Simulation summary

Crystal; Space group; Method; Photodiode electron mobility μ_n [cm²/Vs]; Photodiode hole mobility μ_h [cm²/Vs]
AsS₂; P2₁; AMSET (on r²SCAN's bands); 40.1; 26.3